Simulation summary

[LDA] MnSbS2Br (C2/m, No. 12), (001) biaxial strain, ε = -2%: largest spin moment on one atom = 4.637 μB, energy relative to the unstrained cell = 5.977 meV/atom, mean in-plane stress, positive in tension = -2.294 GPa
[rev-vdW-DF2] RbPb2F5 (I4/mmm, No. 139): elastic constant C33 = 31.71 GPa, elastic constant C44 = 7.45 GPa, Poisson's ratio (Hill average) = 0.283, longitudinal speed of sound in a polycrystal = 2.721 km/s, transverse speed of sound in a polycrystal = 1.498 km/s, elastic Debye temperature = 187.4 K
[GGA-PBEsol] MgAuP (P63/mmc, No. 194), external pressure of 4 GPa: volume = 17.1 Å³/atom
[GGA-PBEsol] Hf2NbAl (Cmcm): lowest optical phonon at the zone centre (negative if imaginary) = 84.71 cm⁻¹
[r2SCAN+D4] C13H12N2O2 (P-1), +1.6% biaxial strain in the (001) plane: hole mass (harmonic mean over directions) = 4.601 m_e, energy relative to the unstrained cell = 0.124 meV/atom, mean in-plane stress, positive in tension = 0.115 GPa
[PET-OMAD-S (machine-learned potential)] ordered Hf0.125Zr0.875Si (Cm, No. 8): formation energy = -1.01 eV/atom
[MS1] Ca2Pt4AgSb3 (P-4m2, No. 115): computed band gap = 0.00 eV
[GFN1-xTB (tight binding)] Ge7C (Pmm2), +2% biaxial strain in the (010) plane: volume = 21.7 Å³/atom